First-principles data

PBEsol on HSE06 geometries gives a native O interstitial paired with Si at the In position in cubic indium oxide (charge +2, spin 1/2, on the In site with 6 O at a mean 2.19 Å, about C1 symmetry, nucleus: In with 6 O at 2.10 to 2.31 Å, 3.22 Å from the atom with the most spin) a NQCC of ¹¹⁵In of 192 MHz and a spin density integrated over the atom's Voronoi cell of 0.002 electrons. DD-PBE0 on HSE06 geometries gives a H interstitial defect paired with a vacant Zn site in IGZO in P2/m (Ga and Zn ordered in rows, charge 0, spin 1/2, about C1 symmetry, nucleus: In with 6 O at 2.14 to 2.24 Å, 3.08 Å from the atom with the most spin) (remark: this charge is never the stable one) a NQCC of ¹¹⁵In of 184 MHz and a spin density integrated over the atom's Voronoi cell of -0.002 electrons.